According to r²SCAN, the germanium–yttrium complex (Ge<sub>La</sub>–Y<sub>La</sub>) in hexagonal lanthanum(III) oxide (#164) (q = +1) has an average Bader charge of 2 La atoms 3.6 Å from the defect center of 2.12 e, a q<sub>Bader</sub>(O) for one atom 4.1 Å from the defect center of -1.45 e, a q<sub>Bader</sub>(O) for one atom 4.4 Å from the defect center of -1.40 e, a q<sub>Bader</sub>(O) for one atom 5.0 Å from the defect center of -1.36 e and a q<sub>Bader</sub>(O) for one atom 5.2 Å from the defect center of -1.40 e.
According to HSE06, nickel substituting for yttrium in cubic yttrium(III) oxide (#206) (charge -2, spin 1/2, on the Y site with 6 O at a mean 2.28 Å, about C1 symmetry, nucleus: Y with 6 O at 2.21 to 2.35 Å, 3.21 Å from the atom with the most spin) (remark: hardly checked against measurements for such a metal; the isotropic part lacks core polarization) has an yttrium-89 principal hyperfine coupling closest to zero of 2.32 MHz, a ⁸⁹Y principal hyperfine coupling constant (intermediate in magnitude) of 2.39 MHz and a largest-magnitude principal component of A(⁸⁹Y) of 3.34 MHz.